DFT results

HISS gives near-interfacial V_O defect with one N atom added, a-Al2O3 on a-InGaZn4O7 (d_int = 0.2 Å (in a-Al2O3, from interface #1)) (remark: one site in one model; the passivant doesn't stay bonded at the defect; the defect moves or rebonds away from this site; includes a wider rearrangement of the stack; an unsure charge correction; the same calculation in HSE06 missed its lab check) a transition level above valence band of amorphous InGaZn4O7 (+5/+4) of 1.17 eV. TASK predicts that near-interfacial V_O defect with one N atom added, a-HfO2 on a-InGaZn4O7 (d_int = 0.2 Å (in a-HfO2, from interface #1)) (remark: one site in one model; a metastable level in HSE06; includes a wider rearrangement of the stack; the same calculation in HSE06 missed its lab check) has a transition level above valence band of amorphous InGaZn4O7 (+4/+3) of 0.51 eV and a transition level above valence band of amorphous InGaZn4O7 (+3/+2) of 0.84 eV.